First-principles data

At the r2SCAN+rVV10//rev-vdW-DF2 level, the elementary step SiH2CH2CHCH2* + * → SiHCH2CHCH2* + H* on NiSi2(111) with Si termination (remark: the same calculation in rev-vdW-DF2 missed its lab check; the saddle is mainly another motion than the bond's breaking) shows an activation energy from the adsorbed reactant of 0.69 eV.

According to ωB97M-V//r2SCAN+rVV10, PH3 adsorbed on bare Si0.5Ge0.5(100), with buckled dimers (p(2×2)) (coverage 0.82 per nm², intact) (remark: the same calculation in r2SCAN+rVV10 missed its lab check; one random arrangement of the alloy) has an adsorbate binding energy E_b (more negative = stronger binding) of -1.24 eV.

At the ωB97M-V/SMD//B3LYP-D4 level, the first intermediate in the aqueous cleavage of the Si-H bond of Si(OH)2F-H by OH⁻ (3 further explicit waters, etchant at 1 mol/L, associative path; at this point: adduct) shows a Wiberg bond index (WBI) for the Si-H bond to the departing group of 0.80, an IAO net charge q(Si) of the central atom of 1.68 e and an IAO charge q(H) of the leaving atom of -0.27 e.

At the r²SCAN level, an O vacancy holding one H in amorphous In-Ga-Zn oxide (In:Ga:Zn = 4:1:1) (charge -1, with H bonded to Zn at 1.68 Å, In at 1.87 Å, and 2.56 Å from the nearest O) (remark: a learned potential made the glass; this method's wavenumbers just missed their lab check) shows a highest harmonic wavenumber of H of 1712 cm^-1 and a H Bader charge of -0.46 e.

At the detailed balance with unit sticking on r2SCAN+rVV10//rev-vdW-DF2 level, adsorbed Si2Cl6 on Ni/Si-terminated NiSi(111) (remark: the same calculation in rev-vdW-DF2 missed its lab check on binding energies) shows a log10 k_des(200 °C) in s⁻¹ of 11.5, a log10 k_des(300 °C) in s⁻¹ of 12.3 and a log10 k_des(400 °C) in s⁻¹ of 12.9.

At the transition-state theory on r2SCAN+rVV10 level, the reaction [C6H6N]* + Ru(EtCp)2 → EtCp* + [C6H6N]Ru(EtCp) (Ru(EtCp)2 = bis(ethylcyclopentadienyl)ruthenium) at a full inhibitor layer of aniline (bound by aniline + OH* → C6H6N* + H2O; 4.2 per nm²), less one molecule per cell, on Cu2O(100) surface bearing 5.6 bridging OH groups per nm², representing the native oxide of copper (in-plane cell area 1.43 nm², pressure of the gas 10 Pa) (remark: not checked against measurements; a surface atom is drawn up, over an unknown barrier; from a constrained structure, not a true saddle; the final products' energy is unknown; with estimated vibrations) shows a log10 of the net turnover frequency in s⁻¹ at 150 °C, neglecting competing reactions of -49.7, a log10 of the net turnover frequency in s⁻¹ at 250 °C, neglecting competing reactions of -40.6 and a log10 of the net turnover frequency in s⁻¹ at 350 °C, neglecting competing reactions of -34.4.

According to transition-state theory on PBEsol with r2SCAN+rVV10's prefactor, a homoepitaxial W adatom on W(100) (remark: the same calculation in r2SCAN+rVV10 missed its lab check on barriers; probably depends on the cell's size) has a rate constant k_hop(25 °C) per path, easiest direction of 9.3e-21 s⁻¹, a rate constant k_hop(100 °C) per path, easiest direction of 3.1e-14 s⁻¹, a rate constant k_hop(250 °C) per path, easiest direction of 8.4e-07 s⁻¹ and a rate constant k_hop(400 °C) per path, easiest direction of 0.011 s⁻¹.

At the B3LYP-D4/C-PCM level, the second intermediate in the aqueous cleavage of the Si-O bond of Si(OH)3-OSiH3 (a cluster model of SiO2) by HF with H3PO4 (3 further explicit waters, etchant at 1 mol/L, its parts already together, associative path; at this point: adduct) shows a length of the Si–O bond to the leaving group of 1.909 Å, a Si–F bond distance (new bond) of 1.686 Å and a bond angle between the newly attached and departing groups of 177 deg.

At the transition-state theory on rev-vdW-DF2//r2SCAN+rVV10 level, bis(cyclopentadienyl)dimethylhafnium adsorbed on a full inhibitor layer of pyridine (bound by pyridine → pyridine*; 2.5 per nm²) on bare Ru(0001) (1.57 nm² cell, gas at 10 Pa) (remark: not checked against measurements; with estimated vibrations) shows a log10(equilibrium coverage) of the molecularly adsorbed species at 250 °C, as a fraction of sites and with reactions neglected of -8.3.

At the HSE06 on r2SCAN geometries level, an O atom (neighbours In at 2.11 Å (which has 4 O), In at 2.17 Å (5 O), In at 2.21 Å (6 O), In at 2.53 Å (4 O); 3.21 Å from the defect) at an O vacancy (charge +1; the missing O was bonded to 3 In and 1 Zn; nearest metals In at 2.1 Å, In at 2.5 Å, Zn at 2.6 Å, In at 2.9 Å and Zn at 3.4 Å) in amorphous In-Zn oxide (In:Zn = 1:1) (remark: a learned potential made the glass; it may ionize in a larger cell; this form is never the stable one in HSE06) shows a N_s↑ − N_s↓ in the atom's PAW sphere of 0.012 electrons and a spin-up minus spin-down p occupancy of the atom's PAW sphere of 0.054 electrons.

According to ωB97M-V/C-PCM//B3LYP-D4 with no outer waters and a literature proton hydration energy, the aqueous half-reaction [MnCl(H2O)5]²⁺ + e⁻ ⇌ [MnCl(H2O)5]⁺ (remark: the same calculation in ωB97M-V/SMD missed its lab check) has a standard half-cell reduction potential versus SHE of 2.57 V.

According to rev-vdW-DF2, SiF3 on the Si-terminated (111) surface of C54-phase TiSi2 has a d_min(Si–Ti), adsorbate Si to surface Ti of 2.64 Å, a shortest Si-Si bond length at the adsorbate/surface interface of 2.87 Å and a d(F–Si) in the adsorbate of 1.62 Å.

At the ωB97M-V//ωB97X-D3(BJ) level, the gas-phase dissociative ionization e⁻ + BMe(AsH3) → BMe⁺ + AsH3 + 2 e⁻ (remark: not checked against measurements; a ground state's spin is unsure) shows a thermodynamic threshold (T = 0 K) of 8.80 eV.

According to PBE0-D3(BJ), the gas-phase reaction SiH2(thf) → SiH2 + THF (thf: tetrahydrofuran) has a Si-O bond length to the leaving ligand in the reactant of 1.956 Å, a total Wiberg-Mayer bond index to the leaving ligand of 0.46, a relaxed bond force constant k_relaxed for the bond that dissociates of 100 N/m, a Bader charge of the leaving ligand in the reactant of -0.01 e and an electronic dissociation energy to unrelaxed fragments of 116 kJ/mol.

According to r2SCAN+rVV10, a free-standing (110) film of 4 cation layers cut from rutile (P42/mnm) TiO2 (bare) (remark: not checked against measurements) has a surface stress component parallel to the 2.95 Å lattice vector (positive = tensile) of 1.64 N/m, a surface stress σ_s perpendicular to the 2.95 Å cell vector (negative if compressive) of 2.19 N/m and a shear surface stress along the 2.95 Å cell edge (absolute value) of 0.01 N/m.

At the PBE0-D3(BJ) level, the gas-phase reaction TaCl5 + HF → TaFCl4 + HCl (remark: not checked against measurements; the reactants first form a complex; the barrier from the reactants' complex may be much higher) shows a one-step barrier height in enthalpy at 298 K with respect to the free reactants of -3.4 kJ/mol and a single-step activation entropy from isolated reactants at T = 298 K, p = 1 bar of -137 J/(mol K).

According to RPBE on rescaled r2SCAN geometries, a free-standing [10-10] NW (diameter 0.95 nm) of Os (osmium) (P6_3/mmc) (24 atoms per period) (remark: not checked against measurements) has an energy per atom relative to the bulk crystal at 0 K of 1.304 eV per atom and an excess energy per unit nominal surface area at 0 K of 3.48 J/m².

According to transition-state theory on rev-vdW-DF2//r2SCAN+rVV10, the reaction N-H* + Hf(NMe2)4 → N-Hf(NMe2)3* + HNMe2 (Hf(NMe2)4 = tetrakis(dimethylamido)hafnium) at a full inhibitor layer of hexafluoroacetylacetone (enol) (bound by Hhfac + NH2* → C5HO2F6* + NH3; 1.7 per nm²), less one molecule per cell, on amorphous Si3N4 surface with 4.3 NH2 nm⁻² and 4.3 NH nm⁻² (in-plane cell area 1.16 nm², pressure of the gas 10 Pa) (remark: not checked against measurements; its edge-sharing tetrahedra may be unusually reactive; one patch of a glass that a learned potential made; the slab has a lower form; with estimated vibrations) has a log10 of the net turnover frequency in s⁻¹ at 150 °C, neglecting competing reactions of -1.1, a log10 of the net turnover frequency in s⁻¹ at 250 °C, neglecting competing reactions of -1.7 and a log10 of the net turnover frequency in s⁻¹ at 350 °C, neglecting competing reactions of -2.2.

At the DD-RSH-CAM level, a B interstitial (B_i) in WO3 (tungstic oxide) (P2_1/c) (remark: a lower state may be missing; a less sure level; not converged with the cell's size; this method missed its lab check) shows a (3+/2+) defect level above the top of the valence band of 2.64 eV, a (3+/2+) defect level below the bottom of the conduction band of 1.23 eV, a (2+/+) defect level above the top of the valence band of 3.44 eV and a (2+/+) defect level below the bottom of the conduction band of 0.43 eV.

According to ωB97M-V//ωB97X-D3(BJ), the gas-phase dissociation Mo(MeCp)(CO)(NO)⁺ → Mo(CO)(NO) + MeCp⁺ (remark: not checked against measurements; the double hybrid and the other functionals disagree; a ground state's spin is unsure) has a D(0 K) of 5.64 eV.

According to rev-vdW-DF2//r2SCAN+rVV10, the reaction O-H* + MoO2Cl2 → O-MoO2Cl* + HCl (first ligand exchange) on amorphous HfO2 with 6.7 OH/nm² (1.19 nm² simulation cell) (remark: not checked against measurements; one patch of a glass that a learned potential made; other bonds change too) has an E(separated products) − E(separated reactants) of -0.42 eV, a reaction energy from separated reactants to adsorbed products, before desorption of -0.95 eV and a ΔE_des of the gaseous product of 0.52 eV.

According to HSE06 on r2SCAN geometries, a Zn atom (bonded to 5 O at 1.90 to 2.37 Å) in a-InGaZnO4 at a low density of 4.75 g/cm³ (pristine structure from quench run 2) (remark: such values missed their lab check; a learned potential made the glass) has an electric quadrupole interaction constant C_Q(⁶⁷Zn) of 16.3 MHz.

At the TASK on r2SCAN geometries level, P-site-doped InP (F-43m) with 7.3×10²⁰ C atoms per cm³ (3.7% of that sublattice) (periodically repeated neutral impurity, at the pure host's r2SCAN+rVV10 lattice constants, SOC not included) (remark: not checked against measurements) shows an E_V − E_F of 0.196 eV and a CBM position above E_F of 1.810 eV.

At the r2SCAN+rVV10//rev-vdW-DF2 level, Mo(NH2)F2* dissociation to MoF2* + NH2* on β-Mo2N(001) (Mo/N termination) (remark: the same calculation in rev-vdW-DF2 missed its lab check) shows an activation energy from the adsorbed reactant of 0.88 eV.